Q: What does GGA-PBE give for ordered In0.5Ga0.5Se [I222]?
A: The formation energy per atom is -0.44 eV per atom.

Q: What does DFT-LDA give for Ga3BP4 [R3m]?
A: The formation energy per atom is -0.25 eV per atom.